{"compound": "CoCrSe3", "space_group": "Cmc21", "method": "DFT (r2SCAN)", "Co 3d orbital occupancy per atom": 7.7, "centroid of the occupied Co 3d PDOS (E_F = 0) [eV]": -2.19, "Cr 3d orbital occupancy per atom": 4.8, "centroid of the occupied Cr 3d PDOS (E_F = 0) [eV]": -2.50, "Se 4p orbital occupancy per atom": 4.5, "centroid of the occupied Se 4p PDOS (E_F = 0) [eV]": -3.55}
{"compound": "FeRh₅Ga₆", "space_group": "Immm", "method": "DFT (r2SCAN)", "Ga 4p orbital occupancy per atom": 2.1, "centroid of the occupied Ga 4p PDOS (E_F = 0) [eV]": -4.66}
{"compound": "Cs₂ThS₃", "space_group": "C2/m", "method": "r2SCAN + spin-orbit coupling", "electronic band gap at the r2SCAN+SOC level [eV]": 3.05}
{"compound": "Sc₃Ni₈In", "space_group": "R3m", "method": "DFT (r2SCAN)", "average Bader volume per Sc atom [Å^3]": 10.5, "average Bader volume per Ni atom [Å^3]": 13.9, "average Bader volume per In atom [Å^3]": 17.3}
{"compound": "In₄SbS₈", "space_group": "Cm", "method": "r2SCAN+rVV10", "V/N [Å^3/atom]": 25.1}
{"compound": "V₂Mo", "space_group": "Fmmm", "method": "DFT (r2SCAN)", "width of the hyperbolic frequency range [eV]": 0.00, "average interband ε₂ between 800 and 2500 nm": 33}
{"compound": "C₄H₁₂N₂O₁₀P₂V₂", "space_group": "P2₁/c", "method": "r2SCAN+U+rVV10", "magnetization M [μB per atom]": 0.00}
{"compound": "ZrCl3", "space_group": "C2/m", "method": "r2SCAN+rVV10", "m_e* (2° from a*) [m_0]": 1.3, "b-axis electron effective mass [m_0]": 6.7, "effective mass m_n* for electrons 2° away from the c axis [m_0]": 13}
{"compound": "FrKI₂", "space_group": "R3̄m", "method": "r2SCAN+rVV10", "calculated direct gap E_g^dir [eV]": 4.13, "calculated E_g^SOC [eV]": 3.81, "calculated smallest direct gap including spin–orbit coupling (SOC) [eV]": 3.81}
{"compound": "Sc₅ZrRu₆", "space_group": "Immm", "method": "DFT (r2SCAN)", "density of states at the Fermi level [per eV per atom]": 0.59}
{"compound": "Bi2PoO4Se", "space_group": "P4/mmm", "method": "DFT (r2SCAN)", "d_NN(Bi–O) [Å]": 2.32, "d_NN(Po–O) [Å]": 2.36, "d_NN(Bi–Se) [Å]": 3.29}
{"compound": "MgCu2Zn6", "space_group": "Immm", "method": "DFT (r2SCAN)", "width of the hyperbolic frequency range [eV]": 0.00, "average interband ε₂ between 800 and 2500 nm": 39}
{"compound": "CaIrGaAl", "space_group": "C2/m", "method": "DFT (r2SCAN)", "width of the hyperbolic frequency range [eV]": 0.00, "average interband ε₂ between 800 and 2500 nm": 28}
{"compound": "BiMoO₄F", "space_group": "C2/m", "method": "r2SCAN shifted to the HSE06 gap", "refractive index for 589 nm light polarised at an angle of 5° to the a-axis": 2.02, "n(589 nm) nearly ⊥ ab": 2.03, "refractive index n_b at 589 nm": 2.03}
{"compound": "Sc₃SiN", "space_group": "Pm3̄m", "method": "DFT (r2SCAN)", "average Bader volume per Sc atom [Å^3]": 11.3, "average Bader volume per Si atom [Å^3]": 33.7, "average Bader volume per N atom [Å^3]": 13.7}
{"compound": "Tl₂CoMnCl₆", "space_group": "P1̄", "method": "r2SCAN+U", "Tl 6s orbital occupancy per atom": 2.0, "mean energy of the filled thallium 6s states measured from the valence band edge [eV]": -2.72, "Tl 6p orbital occupancy per atom": 0.7, "Co 3d orbital occupancy per atom": 7.2, "mean energy of the filled cobalt 3d states measured from the valence band edge [eV]": -3.03, "Mn 3d orbital occupancy per atom": 5.2}